Computed values

gas-phase reaction TiCl3(OtBu) → TiCl3(OH) + Me2C=CH2 / r2SCAN-D4//PBE0-D3(BJ) (remark: not checked against measurements) / reaction enthalpy at 298 K: 96.4 kJ/mol
gas-phase reaction MoO2Br2 + Si(CH3)(OSiH3)3 → MoO(OSi(OSiH3)3)(CH3)Br2, second reactant: a molecular model of a methyl; surface modeled: a low-k organosilicate / PBE0-D3(BJ)//ωB97X-D3(BJ) (remark: not checked against measurements) / enthalpy of reaction at 298 K: -33.5 kJ/mol
gas-phase reaction AlMe2Cl + NH3 → AlMeCl(NH2) + CH4 / CCSD(T)//PBE0-D3(BJ) (remark: not checked against measurements) / reaction enthalpy at 298 K: -98.1 kJ/mol
gas-phase abstraction Ru(CH3)Cp(CO)2 + OH → Ru(CH2)Cp(CO)2 + H2O / PBE0-D3(BJ)//ωB97X-D3(BJ) (remark: the same calculation in ωB97M-V missed its lab check on transition metals' reaction enthalpies) / enthalpy of reaction at 298 K: -75.5 kJ/mol